Cd3SnSeTe3 [R3m, rhombohedral] by MACE-MPA-0 (machine-learned potential) => V/N 28.6 Å³ per atom
ZrTa2Ti3Ge2Si [Amm2] by rSCAN => V/N 16.6 Å³ per atom
HfZr3O8 [P1] by WC => V/N 11.2 Å³ per atom
Pd9InSn2 [P4/mmm, tetragonal] by r²SCAN => V/N 16.1 Å³ per atom